First-principles data

## orthorhombic HfO2 (space group Pca21), substitutional nitrogen on the oxygen site paired with substitutional carbon on the oxygen site (NO–CO), charge +3, at a 3-fold site of O, C1 symmetry, local vibrational mode: the 2nd highest of 2
r2SCAN results
remark: its lab check passed, but had no case like this; the structure may be metastable in r2SCAN
harmonic wavenumber ν̃: 863 cm⁻¹
harmonic wavenumber after ¹⁴N → ¹⁵N isotopic substitution at the defect N atom: 851 cm⁻¹
harmonic frequency with ¹³C substituted for ¹²C at the defect C atom: 853 cm⁻¹
ω_harm (¹⁶O→¹⁸O, one O at 1.45 Å from defect C): 859 cm⁻¹

## Se-doped SnO2 (P42/mnm, 3.12% of O sites substituted, 1.7×10²¹ cm⁻³), periodic array of neutral dopants, at the undoped r2SCAN lattice, site symmetry m, no spin-orbit coupling
HSE06 on r²SCAN geometries results
remark: not checked against measurements; another form is close in energy, and other methods may prefer it
doping-induced valence band edge shift (aligned at the host cores): -0.136 eV
fraction of spectral weight preserved at the valence band edge: 81 %
Se contribution to the valence band maximum: 1.3 %
doping-induced conduction band edge shift (aligned at the host cores): 0.173 eV
conduction-band-edge spectral weight after doping: 94 %
atom-projected weight of Se at the conduction band edge EC: 3.0 %

## amorphous ternary oxide containing indium and zinc in a mole ratio of 1 to 5, O atom (bonded to 1 In and 3 Zn at 2.00 to 2.26 Å), defect-free, quenched sample 6
r²SCAN with semicore states results
remark: such values missed their lab check; a learned potential made the glass
¹⁷O C_Q: 4.09 MHz

## GaN(0001), with OH on three in four of the top Ga atoms and H2O on the rest, N atom (in C5H16NSi, which has no bond to the surface; bonded to H, 2 C and Si; donating an H bond to O) of reacted SiMe3(NMe2) (turned into C5H16NSi (with H from the slab, with no bond to the surface)), coverage 0.95 per nm²
HSE06 ΔSCF on r²SCAN+rVV10 geometries results
remark: its lab check passed, but had no case like this; the slab has an unscreened polarization field; the surface is metastable, as it has a lower form; the slab's own field lowers the top's lines by roughly 0.2 eV against the substrate's; other products may be lower
N 1s binding energy (referenced to the vacuum level of the adsorbate-free surface, calibrated to one measured line): 406.37 eV
binding energy offset of the nitrogen 1s photoemission peak from the substrate's own peak: 4.00 eV

## pristine (111) facet of Al, ordered monolayer of the phosphonic acid C10H6F17O3P (R-PO(OH)2 → RPO3* + H2, R = 1H,1H,2H,2H-perfluorodecyl)
optB88-vdW on rev-vdW-DF2 geometries results
remark: this kind of calculation missed its lab check
coverage Γ of lowest E per molecule (tested at 2.42, 2.9 and 3.63): 2.90 molecules/nm²

## 0.25 ML O(hcp)/Ru(0001)-(2×2), C atom (bonded to 2 H, O and C; one of 3 alike) of intact adsorbed (3-aminopropyl)triethoxysilane, coverage 0.57 per nm²
RPBE ΔSCF on r²SCAN+rVV10 geometries results
remark: not checked against measurements; the hole is probably overscreened in this small cell
core-level C 1s binding-energy shift (relative to C bonded to 2 H, O and C in gaseous APTES, after adding the adsorbate-free surface's work function): 0.49 eV

## SiMe3Cl adsorbed on GaAs(110), with one OH on each top Ga and one H on each top As, coverage 0.74 per nm², intact
HSE06-D3//r²SCAN+rVV10 results
remark: not checked against measurements; the surface is metastable, as it has a lower form; at best metastable, as a reacted form is lower in r2SCAN+rVV10
adsorption energy (negative if bound): -0.58 eV

## cubic Au (space group Fm-3m), Zr replacing Au at the coherent twin interface with (111) twin plane, relative to its site in the bulk
PBEsol on rescaled r²SCAN geometries (VASP) results
remark: not checked against measurements
site energy at 0.0 Å from the fault center (hexagonal stacking): 0.042 eV
E_site at d = 2.4 Å from the fault center (cubic layer): -0.001 eV

## Hf0.5Zr0.5O2 in the polar orthorhombic Pca2_1 structure with Se substituted on 1.56% of the anion sites, stress-free, one quasi-random Hf16Zr16O63Se cell, uniform polarization reversal with the polar and spacer layers swapping roles
r²SCAN+rVV10 results
remark: this method missed its lab check; another path to the same state is lower; real films switch at far lower fields
intrinsic coercive field from the maximum slope of the switching path, forward: 15.1 MV/cm
intrinsic Ec from the steepest slope of the path (backward): 9.9 MV/cm

## OH-terminated amorphous InGaZnO4 (6.9 OH nm⁻²), surface O atom (bonded to Ga, and to W of the adsorbate; 0.5 Å below the adsorbate-free surface's top heavy atom) beside the adsorbed product of the step O-H* + O-W(NtBu)2(NMe2)* → (O)2W(NtBu)2* + HNMe2 (earlier: W(NtBu)2(NMe2)2 binds at O-H and loses NMe2 as HNMe2), coverage 0.86 per nm²
HSE06 ΔSCF on r²SCAN+rVV10 geometries results
remark: its lab check passed, but had no case like this; one small patch, and a learned potential made the glass; the surface is metastable, as it has a lower form; the product may have lower forms
O 1s binding energy (referenced to the vacuum level of the adsorbate-free surface, calibrated to one measured line): 535.51 eV
binding energy offset of the oxygen 1s photoemission peak from the substrate's own peak: 0.97 eV

## surface reaction TiF4_ad → TiF3_ad + F_ad on Al-terminated Al3Ti(110) in the presence of 17.1 coadsorbed H per nm², 1.4 nm² cell
r²SCAN+rVV10//rev-vdW-DF2 results
remark: the same calculation in rev-vdW-DF2 missed its lab check on clean surfaces' barriers; the layer rearranges into a higher form than its reference, and a lower one may exist; the search may have missed a lower arrangement of the layer
activation energy from the adsorbed reactant: 0.09 eV
transition-state energy relative to the gas-phase reactant: -1.09 eV

## tetragonal AlGaSb2 (space group P-4m2), substitutional potassium on the aluminum site (KAl), an ordered alloy
r²SCAN+rVV10 results
remark: this charge state isn't settled
QTAIM charge of the K atom with the defect in the 0 charge state: 0.72 e

## wurtzite ZnO (space group P63mc), Cu on Zn's site next to a vacancy of O, net spin 1 μB at charge 0 and 0 μB at charge -1
HISS results
remark: one charge is never the lowest (negative U); such values missed their lab check
vertical electron photoionization energy of the defect in charge state -1: 2.15 eV
classical (Franck-Condon) emission energy for radiative hole capture at charge -1: 1.31 eV

## outward diffusion of N at the stepped Rh(211) surface, the most weakly bound atom of an adsorbed layer of 5.6 N atoms/nm² (4 per cell), with the others left on the surface, from its most stable site up to 2.15 Å deep to that on the surface
BEEF-vdW on rescaled rev-vdW-DF2 geometries results
remark: not checked against measurements
overall activation barrier Ea (not ZPE-corrected): 0.25 eV

## hexagonal NbSi2 (space group P6222), Cu impurity, rich limits set by the pure elements or spontaneous vacancies, ignoring other compounds
optB86b-vdW on r²SCAN geometries results
remark: the same calculation in r2SCAN missed its lab check; this route is in doubt
equilibrium Ea for Nb-vacancy-assisted diffusion from the ground-state site, Nb-rich: 10.76 eV
Si-rich equilibrium activation enthalpy of diffusion via V_Nb, with its most stable site as the zero of energy: 6.77 eV

## the aqueous cleavage of the Ge-Si bond of Ge(SiH3)(OH)2-SiH3 (a cluster model of SiGe) by OH⁻, 1 further explicit water, etchant at 1 mol/L, associative path
ωB97M-V/SMD//B3LYP-D4 results
remark: this method missed its lab check; with so few waters the barrier may be far off; ωB97M-V's barriers for Ge and SiGe are far above those from measured etch rates
largest free energy barrier at 25 °C measured from the reactants or any preceding minimum: 59.1 kJ mol⁻¹
log₁₀(k_TST/s⁻¹) per bond (25 °C, [etchant] = 1 M): 2.4
log10 of the bimolecular Eyring rate constant per bond (L mol⁻¹ s⁻¹, 25 °C, dilute limit): 4.0